{"compound": "tetragonal La₂O₅SeTi₂", "space_group": "No. 123", "method": "MACE-MPA-0 (machine-learned potential)", "second-order elastic constant C11 [GPa]": 266.1, "second-order elastic constant C12 [GPa]": 134.6, "second-order elastic constant C13 [GPa]": 50.25, "second-order elastic constant C33 [GPa]": 143.4, "second-order elastic constant C44 [GPa]": -8.20}
{"compound": "Ru2CoPdSi8", "space_group": "R-3m", "method": "SevenNet-0 (machine-learned potential)", "second-order elastic constant C11 [GPa]": 146.9, "second-order elastic constant C12 [GPa]": 147.3, "second-order elastic constant C13 [GPa]": 155.4, "second-order elastic constant C33 [GPa]": 215.3, "second-order elastic constant C44 [GPa]": 13.42}
{"compound": "trigonal AlIn₂N₂Sb", "space_group": "No. 156", "method": "PET-MAD-S 1.6 (machine-learned potential)", "remark": "doubtful: the cell is unstable against strain in DFT", "second-order elastic constant C11 [GPa]": 160.1, "second-order elastic constant C12 [GPa]": 75.75, "second-order elastic constant C13 [GPa]": 11.55, "second-order elastic constant C33 [GPa]": 111.3, "second-order elastic constant C44 [GPa]": -2.02}
{"compound": "trigonal COPbSn", "space_group": "No. 156", "method": "rev-vdW-DF2", "remark": "doubtful: the cell is unstable against strain in DFT", "second-order elastic constant C11 [GPa]": 136.9, "second-order elastic constant C12 [GPa]": 50.96, "second-order elastic constant C13 [GPa]": 46.65, "second-order elastic constant C33 [GPa]": 90.43, "second-order elastic constant C44 [GPa]": -48.95}
{"compound": "Ti", "space_group": "Im-3m", "method": "DFT-PBE", "remark": "doubtful", "second-order elastic constant C11 [GPa]": 91.91, "second-order elastic constant C12 [GPa]": 113.8, "second-order elastic constant C44 [GPa]": 37.22}
{"compound": "Co2NBr", "space_group": "P-4m2", "method": "PET-MAD-S 1.6 (machine-learned potential)", "second-order elastic constant C11 [GPa]": 181.9, "second-order elastic constant C12 [GPa]": 35.43, "second-order elastic constant C13 [GPa]": 69.84, "second-order elastic constant C33 [GPa]": 194.0, "second-order elastic constant C44 [GPa]": -3.06}
{"compound": "tetragonal lutetium oxybromide", "space_group": "No. 129", "system": "constrained to the NdOBr lattice", "method": "DFT-PBEsol", "second-order elastic constant C11 [GPa]": 108.3, "second-order elastic constant C12 [GPa]": 1.35, "second-order elastic constant C13 [GPa]": 16.41, "second-order elastic constant C33 [GPa]": 4.42, "second-order elastic constant C44 [GPa]": 7.61}
{"compound": "hexagonal MoS₄Sn", "space_group": "No. 187", "method": "DFT (LDA)", "remark": "doubtful: the cell is unstable against strain in DFT", "second-order elastic constant C11 [GPa]": 192.3, "second-order elastic constant C12 [GPa]": 60.68, "second-order elastic constant C13 [GPa]": 14.35, "second-order elastic constant C33 [GPa]": 53.02, "second-order elastic constant C44 [GPa]": -4.32}
{"compound": "B2 TiRh", "space_group": "Pm-3m", "method": "PET-OMat-S (machine-learned potential)", "remark": "doubtful: the cell is unstable against strain in DFT", "second-order elastic constant C11 [GPa]": 107.0, "second-order elastic constant C12 [GPa]": 215.7, "second-order elastic constant C44 [GPa]": 49.93}
{"compound": "zincblende lead(II) telluride", "space_group": "No. 216", "method": "DFT (LDA)", "remark": "doubtful: the cell is unstable against strain in DFT", "second-order elastic constant C11 [GPa]": 30.62, "second-order elastic constant C12 [GPa]": 29.30, "second-order elastic constant C44 [GPa]": -8.51}
{"compound": "CdHgCl4", "space_group": "P-4m2", "method": "PBE+D3(BJ)", "remark": "doubtful: the cell is unstable against strain in DFT", "second-order elastic constant C11 [GPa]": 40.69, "second-order elastic constant C12 [GPa]": 36.45, "second-order elastic constant C13 [GPa]": 22.18, "second-order elastic constant C33 [GPa]": 15.47, "second-order elastic constant C44 [GPa]": -23.86}
{"compound": "ZrS2", "space_group": "Fm-3m", "method": "DFT (r2SCAN)", "second-order elastic constant C11 [GPa]": 237.7, "second-order elastic constant C12 [GPa]": 47.85, "second-order elastic constant C44 [GPa]": -1.27}